First-principles data

[DFT-PBEsol] GaInNSb (P4/mmm): density of states within about 0.2 eV of the Fermi level = 0.575 states/eV per atom, mean Fermi velocity = 6.600 10⁵ m/s
[MACE-MPA-0 (machine-learned potential)] AlGa3O6 (R3): volume = 9.6 Å³ per atom